First-principles data

When a surface Hf atom (bonded to 6 O, and to N of the adsorbate; 3.1 Å below the adsorbate-free surface's top heavy atom) beside the adsorbed product of the step O-H* + O-Hf(C5H5)(NMe2)2* → (O)2Hf(C5H5)(NMe2)* + HNMe2 (earlier: HfCp(NMe2)3 binds at O-H and loses NMe2 as HNMe2) on a-HfO₂ (6.7 OH/nm²) (surface coverage 0.84 nm⁻²) is calculated with HSE06 ΔSCF on r2SCAN+rVV10 geometries (remark: its lab check passed, but had no case like this; one small patch, and a learned potential made the glass; its calibration, in a metal, may not carry over; the product may have lower forms; less sure for a transition metal in a compound), the binding energy Eb of the hafnium 4f7/2 level with respect to the vacuum level of the surface without adsorbates (calibrated to one measured line) is 20.96 eV.
We ran DFT-PBEsol on the band of the skeletal bend at CH bonded to two C and two Mo (the lower in wavenumber of 2 such; 2 modes per cell) at the reacting site before the step C5H5* + H* → CpH (earlier: CpH dissociates at a bond to H) on bare Mo(110) (1.1 nm² cell) (remark: such values missed their lab check in r2SCAN+rVV10) and found that its ω_harm (intensity-weighted mean) is 552 cm⁻¹.
We ran HSE06 ΔSCF on r2SCAN+rVV10 geometries on a surface Zn atom (bonded to 4 O; 1.3 Å below the adsorbate-free surface's top heavy atom; one of 4 alike) beside intact adsorbed SiF4 on hydroxylated wurtzite ZnO(0001), with 5.6 bridging OH per nm² (coverage 0.92 per nm²) (remark: its lab check passed, but had no case like this; the slab has an unscreened polarization field; the slab's own field lowers the top's lines by roughly 0.2 eV against the substrate's; a bond of the surface opens) and found that its Zn 2p3/2 BE shift from the substrate signal is 0.44 eV.
When the etch step (*O)SiF3 + CF3(g) → *OCF3 + SiF3(g) (CF3• breaking the last Si-O back bond, from the O side; once the site has reacted with 1 HF) on amorphous SiO2 with 4.1 F per nm² (at a site where one Si atom starts bonded to F at 1.56, F at 1.56, F at 1.57, O at 1.60 Å, 1.45 nm² cell) is calculated with r2SCAN+rVV10 (remark: one patch of a glass that a learned potential made; one site of one small amorphous model; the surface is metastable, as it has a lower form), the new oxygen–carbon bond length in the product is 1.34 Å.
When an ordered monolayer of the phosphonic acid C12H27O3P (R-PO(OH)2 → RPO3H* + ½ H2, R = dodecyl) on bare Ta(110) is calculated with rev-vdW-DF2 (remark: this kind of calculation missed its lab check), the SAM packing density with the lowest energy per adsorbate (3.72 vs 4.35 vs 5.21) is 3.72 molecules/nm².
We ran DFT-HSE06 on the complex formed by Si-site Ge and Si-site Mg in beta-Si₃N₄ (P6₃/m) (charge -1, spin 1/2, about Cs symmetry, nucleus: Mg with 4 N at 1.92 to 2.00 Å, part of the defect, 2.0 Å from the atom with the most spin) (remark: the isotropic part lacks core polarization) and found that its ²⁵Mg isotropic hyperfine coupling constant is 2.88 MHz and its axial component b of the ²⁵Mg hyperfine tensor (A∥ = A_iso + 2b) is -0.18 MHz.
When the reaction Ti(CH3)2Cp2(g) + 16 SiH2I2(g) → TiSi2(s) + 2 SiI4(g) + 12 SiI2(g) + 12 CH4(g) is calculated with ωB97M(2) with measured sublimation enthalpies and rev-vdW-DF2's formation energy of the solid (remark: the same calculation in ωB97M-V missed its lab check), the enthalpy change of the reaction at 298 K is 5.07 eV.
We ran RPBE on r2SCAN geometries on Re migration by the interstitial mechanism in NbC (Fm-3m) (remark: not checked against measurements; the ideal crystal is unstable in this method) and found that its 3D migration barrier is 0.79 eV and its solution energy at the highest saddle point, relative to bulk Re is 9.71 eV.
We ran rev-vdW-DF2 on NO adsorbed on Ru(0001) precovered with 9.8 CO per nm² (1.02 nm² cell) and found that its net adsorbate charge (Bader partitioning of the electron density) is -0.55 e, its adsorbate-induced work function change is -0.01 eV and its highest harmonic vibrational frequency of the adsorbate is 1463 cm⁻¹.
We ran DFT-r2SCAN on Ta at the Σ13 (320)[001] symmetric tilt grain boundary in fcc Cu (one segregated atom for every 0.69 nm² of boundary) (remark: not checked against measurements) and found that its segregation energy to the free surface, referenced to a substitutional solute in bulk Cu, most favourable site on either fracture surface (negative favours segregation) is -0.38 eV.
When a Ga atom (bonded to 4 O at 1.82 to 1.89 Å) in amorphous Ga₂O₃ (a-Ga₂O₃) (melt-quench model no. 5, without defects) is calculated with HSE06 on r2SCAN geometries (remark: such values missed their lab check; a learned potential made the glass), the NQCC C_Q for Ga-71 is 19.6 MHz.
When the reaction of S(O)₂(OH)(OOH) with Ge(GeH₃)₄ in water to give H₂SO₄ and Ge(GeH₃)₃(OGeH₃) (1 M in pure H2O, no dissociation, no explicit solvent waters) is calculated with PBE0-D3(BJ)/SMD//B3LYP-D4 (remark: checked against only a few measurements), the ΔG at 25 °C is -334.4 kJ mol⁻¹.